First-principles data

We ran r2SCAN meta-GGA on tetragonal Cu5AuGe2 [I4/mmm] and found that its mean atoms-in-molecules (AIM) charge on Cu is 0.12 e, its mean atoms-in-molecules (AIM) charge on Au is -0.60 e and its mean atoms-in-molecules (AIM) charge on Ge is 0.00 e. We ran r2SCAN+rVV10 on Np2ZrS6 [C2/m] and found that its mean atoms-in-molecules (AIM) charge on Np is 2.03 e, its mean atoms-in-molecules (AIM) charge on Zr is 2.22 e and its mean atoms-in-molecules (AIM) charge on S is -1.05 e. When monoclinic C6H6BrNO [P21/c] is calculated with r2SCAN+rVV10, the mean atoms-in-molecules (AIM) charge on C is 0.13 e, the mean atoms-in-molecules (AIM) charge on H is 0.09 e, the mean atoms-in-molecules (AIM) charge on O is -0.62 e, the mean atoms-in-molecules (AIM) charge on N is -0.68 e and the mean atoms-in-molecules (AIM) charge on Br is -0.03 e. We ran r2SCAN+rVV10 on monoclinic SrYMnSe4 [P21/m] and found that its mean atoms-in-molecules (AIM) charge on Sr is 1.53 e, its mean atoms-in-molecules (AIM) charge on Y is 1.96 e, its mean atoms-in-molecules (AIM) charge on Mn is 1.01 e and its mean atoms-in-molecules (AIM) charge on Se is -1.12 e. When Ca2Bi [P4/nmm] is calculated with r2SCAN+rVV10, the mean atoms-in-molecules (AIM) charge on Bi is -2.22 e. We ran r2SCAN meta-GGA on trigonal KNaCeF6 [P-3] and found that its mean atoms-in-molecules (AIM) charge on K is 0.90 e, its mean atoms-in-molecules (AIM) charge on Na is 0.91 e, its mean atoms-in-molecules (AIM) charge on Ce is 2.68 e and its mean atoms-in-molecules (AIM) charge on F is -0.75 e. When CeNiSnH [Pnma] is calculated with r2SCAN meta-GGA, the mean atoms-in-molecules (AIM) charge on Ce is 1.48 e, the mean atoms-in-molecules (AIM) charge on Ni is -0.56 e, the mean atoms-in-molecules (AIM) charge on Sn is -0.42 e and the mean atoms-in-molecules (AIM) charge on H is -0.51 e. When monoclinic Cs3KAu3 [C2/m] is calculated with r2SCAN meta-GGA, the mean atoms-in-molecules (AIM) charge on Cs is 0.68 e, the mean atoms-in-molecules (AIM) charge on K is 0.71 e and the mean atoms-in-molecules (AIM) charge on Au is -0.89 e. When tetragonal Y3ZrZn2 [P4/mmm] is calculated with r2SCAN meta-GGA, the mean atoms-in-molecules (AIM) charge on Y is 1.31 e, the mean atoms-in-molecules (AIM) charge on Zr is -0.98 e and the mean atoms-in-molecules (AIM) charge on Zn is -1.48 e. We ran r2SCAN meta-GGA on orthorhombic LaNiCu2Ga [Imm2] and found that its mean atoms-in-molecules (AIM) charge on La is 1.51 e, its mean atoms-in-molecules (AIM) charge on Ni is -0.65 e, its mean atoms-in-molecules (AIM) charge on Cu is -0.39 e and its mean atoms-in-molecules (AIM) charge on Ga is -0.08 e. We ran r2SCAN meta-GGA on tetragonal Y3AsP2 [I4/mmm] and found that its mean atoms-in-molecules (AIM) charge on Y is 1.85 e, its mean atoms-in-molecules (AIM) charge on As is -1.80 e and its mean atoms-in-molecules (AIM) charge on P is -1.88 e. When C5H9NO5Rh [P-1] is calculated with r2SCAN+rVV10, the mean atoms-in-molecules (AIM) charge on N is -1.31 e, the mean atoms-in-molecules (AIM) charge on H is 0.08 e, the mean atoms-in-molecules (AIM) charge on Rh is 1.09 e, the mean atoms-in-molecules (AIM) charge on C is 1.09 e and the mean atoms-in-molecules (AIM) charge on O is -1.19 e. We ran r2SCAN meta-GGA on CaAgGa3 [Cmcm] and found that its mean atoms-in-molecules (AIM) charge on Ca is 1.42 e, its mean atoms-in-molecules (AIM) charge on Ag is -0.79 e and its mean atoms-in-molecules (AIM) charge on Ga is -0.21 e. When MgPtF6 [R-3] is calculated with r2SCAN meta-GGA, the mean atoms-in-molecules (AIM) charge on Mg is 1.81 e, the mean atoms-in-molecules (AIM) charge on Pt is 2.10 e and the mean atoms-in-molecules (AIM) charge on F is -0.65 e. We ran r2SCAN meta-GGA on monoclinic Th2Co [C2/m] and found that its mean atoms-in-molecules (AIM) charge on Th is 0.67 e and its mean atoms-in-molecules (AIM) charge on Co is -1.33 e. We ran r2SCAN meta-GGA on YMg4Ni2 [P42/mnm] and found that its mean atoms-in-molecules (AIM) charge on Y is 1.56 e, its mean atoms-in-molecules (AIM) charge on Mg is 1.35 e and its mean atoms-in-molecules (AIM) charge on Ni is -3.48 e. When monoclinic Rb6H2ICl3 [C2/m] is calculated with r2SCAN+rVV10, the mean atoms-in-molecules (AIM) charge on Rb is 0.82 e, the mean atoms-in-molecules (AIM) charge on H is -0.79 e, the mean atoms-in-molecules (AIM) charge on I is -0.79 e and the mean atoms-in-molecules (AIM) charge on Cl is -0.86 e. When orthorhombic Mg5Ag6Au [Immm] is calculated with r2SCAN meta-GGA, the mean atoms-in-molecules (AIM) charge on Mg is 1.56 e, the mean atoms-in-molecules (AIM) charge on Ag is -1.16 e and the mean atoms-in-molecules (AIM) charge on Au is -0.85 e. When monoclinic Ba2Zn(P3O9)2(O2)5 [C2/c] is calculated with r2SCAN meta-GGA, the mean atoms-in-molecules (AIM) charge on Ba is 1.73 e, the mean atoms-in-molecules (AIM) charge on Zn is 1.41 e, the mean atoms-in-molecules (AIM) charge on P is 3.86 e and the mean atoms-in-molecules (AIM) charge on O is -1.00 e. When trigonal NaTlUCl6 [P-31c] is calculated with r2SCAN+U, the mean atoms-in-molecules (AIM) charge on Na is 0.89 e, the mean atoms-in-molecules (AIM) charge on Tl is 0.81 e, the mean atoms-in-molecules (AIM) charge on U is 2.44 e and the mean atoms-in-molecules (AIM) charge on Cl is -0.69 e. When Rb3FeS3 [Cmce] is calculated with r2SCAN+rVV10, the mean atoms-in-molecules (AIM) charge on Rb is 0.80 e, the mean atoms-in-molecules (AIM) charge on Fe is 1.17 e and the mean atoms-in-molecules (AIM) charge on S is -1.19 e. When tetragonal Ba5Ag3 [I4/mcm] is calculated with r2SCAN meta-GGA, the mean atoms-in-molecules (AIM) charge on Ba is 0.89 e and the mean atoms-in-molecules (AIM) charge on Ag is -1.48 e. When CaGdPt2 [P4/mmm] is calculated with r2SCAN meta-GGA, the mean atoms-in-molecules (AIM) charge on Ca is 1.38 e, the mean atoms-in-molecules (AIM) charge on Gd is 1.60 e and the mean atoms-in-molecules (AIM) charge on Pt is -1.49 e. When tetragonal MoPd5Zn4 [P4/mmm] is calculated with r2SCAN meta-GGA, the mean atoms-in-molecules (AIM) charge on Mo is 0.69 e, the mean atoms-in-molecules (AIM) charge on Pd is -0.50 e and the mean atoms-in-molecules (AIM) charge on Zn is 0.45 e.